formula  symmetry  case  theory  remark  gallium-69 contact hyperfine constant [MHz]  ⁶⁹Ga anisotropic hyperfine parameter b (A∥ = a + 2b) [MHz]
wurtzite GaN  -  B-Fe pair (BGa–FeGa), charge -1, spin 2, about C1 symmetry, nucleus: Ga with 4 N at 1.91 to 2.00 Å, 3.09 Å from the atom with the most spin  DD-PBE0 on HSE06 geometries  the isotropic part lacks core polarization  5.58  0.60
monoclinic Ga2O3  -  In-vacancy pair (InGa–VO), charge +1, spin 1/2, on the Ga site with 4 O at a mean 1.84 Å and the O site with 3 Ga at a mean 1.91 Å, about Cs symmetry, nucleus: Ga with 4 O at 1.82 to 1.92 Å, 5.6 Å from the atom with the most spin  r²SCAN on HSE06 geometries  this charge is never the stable one; the isotropic part lacks core polarization; in a test radical the isotropic part was over 25% off the all-electron value  33.6  0.97
zinc-blende GaAs  F-43m  B on Ga's site next to Ga on As's site, charge +1, spin 1/2, about Cs symmetry, nucleus: Ga with 4 As at 2.45 to 2.48 Å, 6.08 Å from the atom with the most spin, mean of 2 alike  PBEsol on HSE06 geometries  probably depends on the cell's size; the isotropic part lacks core polarization  19.2  4.31